With rev-vdW-DF2, we obtain for VSeTe (space group P-3m1) a mass per unit volume of 6.264 g/cc, a nearest-neighbor distance averaged over all atoms of 2.561 angstrom, a length of lattice vector a of 3.450 angstrom, a cell length c of 13.25 angstrom and an average distance from the V site to its 6 nearest neighbors of 2.599 angstrom.